Nb_Mo–H_ad defect pair in a free-standing trigonal-prismatic (2H) MoS2 monolayer / rev-vdW-DF2 (remark: the same atoms are lower as another defect; not checked against measurements) / formation energy when neutral (from bcc Nb, H2 gas and bcc Mo) -0.09 eV